First-principles data

r2SCAN molecular dynamics predicts that one impact of a neutral 25 eV Ar atom on monoclinic-phase HfO₂(-111) without adsorbates (polar angle 75° from the surface normal, flight line 1.67 Å from Hf 0.9 Å down from the top and 1.94 Å from O 0.4 Å down from the top, slab temperature 0 K, depth = distance below the highest host atom, negative if above) (remark: the total energy wasn't well conserved; one trajectory, not a mean) has an Ek(slab) after 170.4 fs of 0.96 eV and an Ek(slab) after 211 fs of 0.89 eV.
r2SCAN molecular dynamics gives one impact of a neutral 25 eV Cl atom on bare Si(100), with buckled dimers (p(2×2)) (incident along the normal, on a line that passes 1.79 Å from Si at the top and 0.84 Å from Si 1.4 Å below the top, slab at 0 K, depths below the host's highest atom, negative above it) (remark: one trajectory, not a mean) an Ek(slab) after 32.5 fs of 5.02 eV, an Ek(slab) after 33.5 fs of 6.36 eV, an Ek(slab) after 62.6 fs of 13.61 eV, an Ek(slab) after 143.9 fs of 5.13 eV, an Ek(slab) after 282.7 fs of 7.92 eV and an Ek(slab) after 378.7 fs of 8.42 eV.